DFT results

Task: estimate the r2SCAN molecular dynamics result for the recoil ejection of N from the surface of (111) surface of copper, initially bare, with 13.7 nitrogen atoms added per square nanometer (kick along the outward normal to the N atom, which has 4 N-Cu bonds to the surface and is outermost, 0.66 nm² cell at 0 K) (remark: this method missed its lab check on differences between elements' cohesive energies; may be off, as the trajectory didn't conserve energy well; from the kinematics of one elastic head-on hit from behind, so not a sputtering threshold).
Answer: minimum He projectile energy E_min for the threshold recoil 8.83 eV, minimum Ne projectile energy E_min for the threshold recoil 6.31 eV, minimum Ar projectile energy E_min for the threshold recoil 7.94 eV, minimum Kr projectile energy E_min for the threshold recoil 12.4 eV, minimum Xe projectile energy E_min for the threshold recoil 17.5 eV and min. e-beam energy for threshold recoil 37.6 keV

Q: What does r2SCAN molecular dynamics give for the recoil ejection of Ru from the surface of pristine ruthenium (10-10) surface (kick 50° from the outward normal at a random open azimuth to the Ru atom, which has 8 Ru-Ru bonds to the surface and is outermost, 0.92 nm² cell at 0 K) (remark: this method missed its lab check on differences between elements' cohesive energies; r2SCAN probably overstates the slab's magnetism; it probably has to squeeze past another atom; a weaker kick sends it skimming sideways, and might free it in the end; from the kinematics of one elastic head-on hit from behind, so not a sputtering threshold)?
A: The minimum He projectile energy E_min for the threshold recoil is 114 eV, the minimum Ne projectile energy E_min for the threshold recoil is 30.2 eV, the minimum Ar projectile energy E_min for the threshold recoil is 20.6 eV, the minimum Kr projectile energy E_min for the threshold recoil is 16.9 eV, the minimum Xe projectile energy E_min for the threshold recoil is 17.0 eV and the min. e-beam energy for threshold recoil is 514 keV.

Task: estimate the r2SCAN molecular dynamics result for the recoil ejection of Hf from the surface of fluorinated monoclinic HfO2(001) surface with 7.6 bridging fluorine atoms per square nanometre (kick 50° from the outward normal at a random open azimuth to the Hf atom, which has 4 Hf-O and 2 Hf-F bonds to the surface and lies 1.13 Å below the highest atom, 1.06 nm² cell at 0 K) (remark: not checked against measurements; may be off, as the trajectory didn't conserve energy well; it probably has to squeeze past another atom; a weaker kick sends it skimming sideways, and might free it in the end; from the kinematics of one elastic head-on hit from behind, so not a sputtering threshold).
Answer: minimum He projectile energy E_min for the threshold recoil 403 eV, minimum Ne projectile energy E_min for the threshold recoil 94.8 eV, minimum Ar projectile energy E_min for the threshold recoil 57.9 eV, minimum Kr projectile energy E_min for the threshold recoil 39.8 eV, minimum Xe projectile energy E_min for the threshold recoil 35.4 eV and min. e-beam energy for threshold recoil 1260 keV

Q: What does r2SCAN molecular dynamics give for the recoil ejection of O from the surface of (100)-oriented TiN with 8.4 × 10¹⁴ oxygen atoms/cm² added to its bare surface (kick along the outward normal to the O atom, which has 2 O-Ti bonds to the surface and is outermost, 0.71 nm² cell at 0 K) (remark: not checked against measurements; from the kinematics of one elastic head-on hit from behind, so not a sputtering threshold)?
A: The minimum He projectile energy E_min for the threshold recoil is 16.4 eV, the minimum Ne projectile energy E_min for the threshold recoil is 10.6 eV, the minimum Ar projectile energy E_min for the threshold recoil is 12.8 eV, the minimum Kr projectile energy E_min for the threshold recoil is 19.4 eV, the minimum Xe projectile energy E_min for the threshold recoil is 27.0 eV and the min. e-beam energy for threshold recoil is 71.4 keV.